{"formula": "NaBaTiNbO6", "sg": "F-43m", "xc": "DFT (r2SCAN)", "m_e* (DOS) [mₑ]": 2.3, "effective density of states for electrons at T = 300 K [cm⁻³]": 8.9e+19, "E_CB2 − E_CB1 [eV]": 0.00, "hole eff. mass [mₑ]": 2.0, "valence band DOS mass [mₑ]": 8.4, "N_V (300 K) [cm⁻³]": 6.1e+20}
{"formula": "rhombohedral Na2HgMnI6", "sg": "R3", "xc": "r²SCAN+U+rVV10", "m_e* (DOS) [mₑ]": 7.6, "effective density of states for electrons at T = 300 K [cm⁻³]": 5.2e+20, "E(next same-spin CB) − E(lowest CB) [eV]": 0.01, "hole eff. mass [mₑ]": 3.1, "valence band DOS mass [mₑ]": 7.5, "N_V (300 K) [cm⁻³]": 5.2e+20}
{"formula": "orthorhombic PbYCuSe3", "sg": "Cmcm", "xc": "DFT (r2SCAN)", "m_e* (DOS) [mₑ]": 2.3, "effective density of states for electrons at T = 300 K [cm⁻³]": 8.7e+19, "E_CB2 − E_CB1 [eV]": 0.19, "hole eff. mass [mₑ]": 1.0, "valence band DOS mass [mₑ]": 1.5, "N_V (300 K) [cm⁻³]": 4.8e+19}
{"formula": "triclinic C8H10CuN6S2", "sg": "P-1", "xc": "r²SCAN+rVV10", "m_e* (DOS) [mₑ]": 23, "effective density of states for electrons at T = 300 K [cm⁻³]": 2.7e+21, "E(next same-spin CB) − E(lowest CB) [eV]": 1.52, "hole eff. mass [mₑ]": 24, "valence band DOS mass [mₑ]": 10, "N_V (300 K) [cm⁻³]": 8.3e+20}
{"formula": "triclinic LiTaTe3O12", "sg": "P1", "xc": "DFT (r2SCAN)", "m_e* (DOS) [mₑ]": 0.77, "effective density of states for electrons at T = 300 K [cm⁻³]": 1.7e+19, "E_CB2 − E_CB1 [eV]": 1.45, "hole eff. mass [mₑ]": 5.5, "valence band DOS mass [mₑ]": 9.9, "N_V (300 K) [cm⁻³]": 7.8e+20}
{"formula": "rhombohedral RbTl(BF4)2", "sg": "R-3m", "xc": "DFT (r2SCAN)", "m_e* (DOS) [mₑ]": 0.89, "effective density of states for electrons at T = 300 K [cm⁻³]": 2.1e+19, "E_CB2 − E_CB1 [eV]": 1.92, "hole eff. mass [mₑ]": 5.4, "valence band DOS mass [mₑ]": 12, "N_V (300 K) [cm⁻³]": 1.1e+21}
{"formula": "triclinic Sr18Ni13O42", "sg": "P1", "xc": "r²SCAN+U", "m_e* (DOS) [mₑ]": 12, "effective density of states for electrons at T = 300 K [cm⁻³]": 9.9e+20, "E(next same-spin CB) − E(lowest CB) [eV]": 0.04, "energy distance to the bottom of the conduction band of opposite spin [eV]": 0.41, "valence band DOS mass [mₑ]": 13, "N_V (300 K) [cm⁻³]": 1.1e+21}
{"formula": "tetragonal Cu2MgSnTe4", "sg": "I-4", "xc": "r²SCAN+rVV10", "m_e* (DOS) [mₑ]": 0.38, "effective density of states for electrons at T = 300 K [cm⁻³]": 5.9e+18, "E_CB2 − E_CB1 [eV]": 1.20, "hole eff. mass [mₑ]": 0.54, "valence band DOS mass [mₑ]": 1.4, "N_V (300 K) [cm⁻³]": 4.4e+19}
{"formula": "CsMnPO4", "sg": "Pna21", "xc": "r²SCAN+U", "m_e* (DOS) [mₑ]": 0.48, "effective density of states for electrons at T = 300 K [cm⁻³]": 8.3e+18, "E(next same-spin CB) − E(lowest CB) [eV]": 1.15, "hole eff. mass [mₑ]": 8.4, "valence band DOS mass [mₑ]": 8.9, "N_V (300 K) [cm⁻³]": 6.6e+20}
{"formula": "K4SiS4", "sg": "P42/nmc", "xc": "r²SCAN+rVV10", "m_e* (DOS) [mₑ]": 0.41, "effective density of states for electrons at T = 300 K [cm⁻³]": 6.5e+18, "E_CB2 − E_CB1 [eV]": 0.12, "hole eff. mass [mₑ]": 6.8, "valence band DOS mass [mₑ]": 6.8, "N_V (300 K) [cm⁻³]": 4.5e+20}
{"formula": "monoclinic Rb2Sc2NpSe6", "sg": "C2/m", "xc": "r²SCAN+rVV10", "m_e* (DOS) [mₑ]": 5.9, "effective density of states for electrons at T = 300 K [cm⁻³]": 3.6e+20, "E(next same-spin CB) − E(lowest CB) [eV]": 0.00, "hole eff. mass [mₑ]": 5.7, "valence band DOS mass [mₑ]": 7.0, "N_V (300 K) [cm⁻³]": 4.6e+20}
{"formula": "monoclinic K2NdP5O15", "sg": "Cc", "xc": "DFT (r2SCAN)", "m_e* (DOS) [mₑ]": 0.54, "effective density of states for electrons at T = 300 K [cm⁻³]": 1e+19, "E_CB2 − E_CB1 [eV]": 0.46, "hole eff. mass [mₑ]": 41, "valence band DOS mass [mₑ]": 16, "N_V (300 K) [cm⁻³]": 1.6e+21}
{"formula": "tetragonal Ti2FePtSb2", "sg": "I-42d", "xc": "DFT (r2SCAN)", "m_e* (DOS) [mₑ]": 1.4, "effective density of states for electrons at T = 300 K [cm⁻³]": 4.2e+19, "E_CB2 − E_CB1 [eV]": 0.00, "hole eff. mass [mₑ]": 1.8, "valence band DOS mass [mₑ]": 4.6, "N_V (300 K) [cm⁻³]": 2.5e+20}
{"formula": "triclinic C6H6NO8PrS", "sg": "P-1", "xc": "r²SCAN+rVV10", "m_e* (DOS) [mₑ]": 8.8, "effective density of states for electrons at T = 300 K [cm⁻³]": 6.6e+20, "E_CB2 − E_CB1 [eV]": 0.07, "hole eff. mass [mₑ]": 15, "valence band DOS mass [mₑ]": 12, "N_V (300 K) [cm⁻³]": 1e+21}
{"formula": "orthorhombic Tb2ZrSe5", "sg": "Pnma", "xc": "DFT (r2SCAN)", "m_e* (DOS) [mₑ]": 0.85, "effective density of states for electrons at T = 300 K [cm⁻³]": 2e+19, "E_CB2 − E_CB1 [eV]": 0.21, "hole eff. mass [mₑ]": 0.58, "valence band DOS mass [mₑ]": 0.56, "N_V (300 K) [cm⁻³]": 1.1e+19}
{"formula": "tetragonal Ra3Sc2O5F2", "sg": "I4/mmm", "xc": "DFT (r2SCAN)", "m_e* (DOS) [mₑ]": 0.47, "effective density of states for electrons at T = 300 K [cm⁻³]": 8.1e+18, "E_CB2 − E_CB1 [eV]": 0.40, "hole eff. mass [mₑ]": 2.2, "valence band DOS mass [mₑ]": 4.6, "N_V (300 K) [cm⁻³]": 2.5e+20}
{"formula": "tetragonal AgAu2O4", "sg": "I41/a", "xc": "DFT (r2SCAN)", "m_e* (DOS) [mₑ]": 5.1, "effective density of states for electrons at T = 300 K [cm⁻³]": 2.9e+20, "E(next same-spin CB) − E(lowest CB) [eV]": 0.00, "energy distance to the bottom of the conduction band of opposite spin [eV]": 1.09, "hole eff. mass [mₑ]": 2.1, "valence band DOS mass [mₑ]": 3.9}
{"formula": "orthorhombic CsKEu2I6", "sg": "Amm2", "xc": "r²SCAN+rVV10", "m_e* (DOS) [mₑ]": 0.47, "effective density of states for electrons at T = 300 K [cm⁻³]": 8e+18, "E(next same-spin CB) − E(lowest CB) [eV]": 0.08, "energy distance to the bottom of the conduction band of opposite spin [eV]": 0.33, "hole eff. mass [mₑ]": 24, "valence band DOS mass [mₑ]": 14}
{"formula": "CuZn2TeO6", "sg": "P21/c", "xc": "DFT (r2SCAN)", "m_e* (DOS) [mₑ]": 13, "effective density of states for electrons at T = 300 K [cm⁻³]": 1.1e+21, "E(next same-spin CB) − E(lowest CB) [eV]": 0.00, "hole eff. mass [mₑ]": 6.5, "valence band DOS mass [mₑ]": 8.5, "N_V (300 K) [cm⁻³]": 6.2e+20}
{"formula": "triclinic C11H8AgN3O3S", "sg": "P-1", "xc": "r²SCAN+rVV10", "m_e* (DOS) [mₑ]": 8.7, "effective density of states for electrons at T = 300 K [cm⁻³]": 6.4e+20, "E_CB2 − E_CB1 [eV]": 0.11, "valence band DOS mass [mₑ]": 17, "N_V (300 K) [cm⁻³]": 1.8e+21, "energy separation ΔE to the next valence band [eV]": 0.20}
{"formula": "monoclinic CaZn2(AsO4)2·4H2O", "sg": "Pc", "xc": "DFT (r2SCAN)", "m_e* (DOS) [mₑ]": 0.50, "effective density of states for electrons at T = 300 K [cm⁻³]": 9e+18, "E_CB2 − E_CB1 [eV]": 1.23, "hole eff. mass [mₑ]": 26, "valence band DOS mass [mₑ]": 13, "N_V (300 K) [cm⁻³]": 1.1e+21}
{"formula": "hexagonal Ca3Be6(B3O10)(BO3)2F", "sg": "P63/m", "xc": "DFT (r2SCAN)", "m_e* (DOS) [mₑ]": 5.6, "effective density of states for electrons at T = 300 K [cm⁻³]": 3.3e+20, "E_CB2 − E_CB1 [eV]": 0.00, "hole eff. mass [mₑ]": 3.3, "valence band DOS mass [mₑ]": 6.1, "N_V (300 K) [cm⁻³]": 3.8e+20}
{"formula": "tetragonal MgZrPd2Sb2", "sg": "I-42d", "xc": "DFT (r2SCAN)", "m_e* (DOS) [mₑ]": 2.0, "effective density of states for electrons at T = 300 K [cm⁻³]": 7e+19, "E_CB2 − E_CB1 [eV]": 0.00, "hole eff. mass [mₑ]": 0.35, "valence band DOS mass [mₑ]": 0.32, "N_V (300 K) [cm⁻³]": 4.5e+18}
{"formula": "orthorhombic Rb6Si10O23", "sg": "Amm2", "xc": "DFT (r2SCAN)", "m_e* (DOS) [mₑ]": 0.48, "effective density of states for electrons at T = 300 K [cm⁻³]": 8.3e+18, "E_CB2 − E_CB1 [eV]": 2.13, "hole eff. mass [mₑ]": 11, "valence band DOS mass [mₑ]": 14, "N_V (300 K) [cm⁻³]": 1.3e+21}
{"formula": "tetragonal RbMg4AsP2", "sg": "P4/mmm", "xc": "r²SCAN+rVV10", "m_e* (DOS) [mₑ]": 0.39, "effective density of states for electrons at T = 300 K [cm⁻³]": 6e+18, "E_CB2 − E_CB1 [eV]": 1.26, "hole eff. mass [mₑ]": 1.0, "valence band DOS mass [mₑ]": 2.7, "N_V (300 K) [cm⁻³]": 1.1e+20}
{"formula": "Tl4SnTe3", "sg": "I4/mcm", "xc": "r²SCAN+rVV10", "m_e* (DOS) [mₑ]": 0.12, "effective density of states for electrons at T = 300 K [cm⁻³]": 1e+18, "E_CB2 − E_CB1 [eV]": 0.46, "hole eff. mass [mₑ]": 0.24, "valence band DOS mass [mₑ]": 0.23, "N_V (300 K) [cm⁻³]": 2.8e+18}
{"formula": "monoclinic Eu(OH)2Cl", "sg": "P21/m", "xc": "DFT (r2SCAN)", "m_e* (DOS) [mₑ]": 13, "effective density of states for electrons at T = 300 K [cm⁻³]": 1.1e+21, "E(next same-spin CB) − E(lowest CB) [eV]": 0.06, "energy distance to the bottom of the conduction band of opposite spin [eV]": 3.95, "hole eff. mass [mₑ]": 2.7, "valence band DOS mass [mₑ]": 3.3}
{"formula": "orthorhombic Am2(CO3)2(C2O4)·2H2O", "sg": "Amm2", "xc": "DFT (r2SCAN)", "m_e* (DOS) [mₑ]": 7.3, "effective density of states for electrons at T = 300 K [cm⁻³]": 4.9e+20, "E(next same-spin CB) − E(lowest CB) [eV]": 0.00, "energy distance to the bottom of the conduction band of opposite spin [eV]": 1.73, "hole eff. mass [mₑ]": 15, "valence band DOS mass [mₑ]": 6.2}
{"formula": "BaInSb", "sg": "Cm", "xc": "r²SCAN+rVV10", "m_e* (DOS) [mₑ]": 0.69, "effective density of states for electrons at T = 300 K [cm⁻³]": 1.4e+19, "E_CB2 − E_CB1 [eV]": 0.73, "hole eff. mass [mₑ]": 0.82, "valence band DOS mass [mₑ]": 1.8, "N_V (300 K) [cm⁻³]": 6.2e+19}
{"formula": "orthorhombic Y2HfO5", "sg": "Pnma", "xc": "DFT (r2SCAN)", "m_e* (DOS) [mₑ]": 0.81, "effective density of states for electrons at T = 300 K [cm⁻³]": 1.8e+19, "E_CB2 − E_CB1 [eV]": 0.00, "hole eff. mass [mₑ]": 2.8, "valence band DOS mass [mₑ]": 4.2, "N_V (300 K) [cm⁻³]": 2.2e+20}
{"formula": "monoclinic Na2PrSmSe4", "sg": "P2/m", "xc": "r²SCAN+rVV10", "m_e* (DOS) [mₑ]": 0.89, "effective density of states for electrons at T = 300 K [cm⁻³]": 2.1e+19, "E_CB2 − E_CB1 [eV]": 0.03, "hole eff. mass [mₑ]": 1.1, "valence band DOS mass [mₑ]": 3.5, "N_V (300 K) [cm⁻³]": 1.6e+20}
{"formula": "trigonal Mg2Al2Te2S3", "sg": "P-3m1", "xc": "r²SCAN+rVV10", "m_e* (DOS) [mₑ]": 0.97, "effective density of states for electrons at T = 300 K [cm⁻³]": 2.4e+19, "E_CB2 − E_CB1 [eV]": 0.08, "hole eff. mass [mₑ]": 0.79, "valence band DOS mass [mₑ]": 1.6, "N_V (300 K) [cm⁻³]": 5e+19}